Computed values

amorphous Ga-Zn-O with Ga:Zn = 5:1, O atom (bonded to 2 Ga and 1 Zn at 1.82 to 2.00 Å), non-defective cell, melt-quench realization 1 by HSE06 on r²SCAN geometries (remark: such values missed their lab check; a learned potential made the glass) -> C_Q (e²qQ/h) of ¹⁷O 5.62 MHz
gaseous MoCl2(OEt), name: dichloro(ethoxo)molybdenum by ωB97M-V without VV10//ωB97X-D3(BJ) -> permanent dipole moment (PDM) 3.36 D
anatase TiO2 with 1 Sc for Ti and 1 P for Ti in 8 formula units, lowest arrangement found, stress-free, space group Cm, the ideal anatase cell's axes a ≤ b by PBEsol on r²SCAN+rVV10 geometries (remark: not checked against measurements) -> ⟨Z*_aa⟩ of Ti 6.81 e, average Born effective charge of Ti along the b axis 5.93 e, average c-axis Born charge of titanium 4.83 e, ⟨Z*_aa⟩ of Sc 3.48 e, average Born effective charge of Sc along the b axis 3.83 e, average c-axis Born charge of scandium 5.20 e
slab model of the orthorhombic Pca21 HfO2 (001) surface (free-standing, 6 cation layers), c as polar axis, F⁻ bound to the positive polar surface and F on O sites of the negative one, areal density 1 per 26 Å² each by r²SCAN+rVV10 (remark: not checked against measurements; rough, as the bare film leaves this phase) -> ΔE per added surface charge pair vs. the bare slab (HF consumed, H2O released, ΔE < 0 is favorable) -1.688 eV
aqueous-phase Si–F hydrolysis of SiH3-F by H2O, in neat water with 3 additional explicit waters, associative route by r²SCAN-D4/SMD//B3LYP-D4 (remark: this method missed its lab check) -> Δ‡G at 25 °C (greatest increase from the reactants or any preceding local minimum) 50.7 kJ/mol, log10(k_Eyring/s⁻¹) per bond at 25 °C in pure water 3.9
amorphous Si3N4 with 4.3 NH2 and 4.3 NH per nm², reaction [C4H11O3Si]* + Mo(CO)6 → [C4H11O3Si]Mo(CO)5* + CO at a full inhibitor layer of butyltrihydroxysilane (bound by Si(nBu)(OH)3 + NH2* → SiC4H11O3* + NH3; 3.4 per nm²), less one molecule per cell,, 1.16 nm² cell by HSE06-D3(BJ)//r²SCAN+rVV10 (remark: not checked against measurements; an unconfirmed saddle; its edge-sharing tetrahedra may be unusually reactive; one patch of a glass that a learned potential made; the reference layer relaxed to a lower form; the slab has a lower form) -> apparent barrier (transition state vs. separated reactants) 0.66 eV, activation barrier from the adsorbed state 1.53 eV
decomposition of adsorbed SiHN(C(CH3)(NCH(CH3)2))(CH(CH3)2) to adsorbed N,N'-diisopropylacetamidinate and adsorbed SiH on the silicon-terminated (111) surface of CoSi2, iPr-amd: N,N'-diisopropylacetamidinate by r²SCAN+rVV10//rev-vdW-DF2 (remark: not checked against measurements) -> surface reaction energy ΔE, each adsorbate in its own cell -0.47 eV
amorphous In-Zn-O with In:Zn = 1:1, O atom (bonded to 2 In and 2 Zn; 3.02 Å from the defect) at an O vacancy holding one H (charge -1; as H on metal; the missing O was bonded to 3 In and 1 Zn; nearest metals In at 1.7 Å, In at 2.3 Å, In at 2.5 Å, In at 2.5 Å and Zn at 3.5 Å) by LAK on r²SCAN geometries (remark: such values missed their lab check; a learned potential made the glass; it may ionize in a larger cell; metals trap two of the electrons, and in HSE06 such forms are almost never as stable as charge +1) -> C_Q (e²qQ/h) of ¹⁷O 5.97 MHz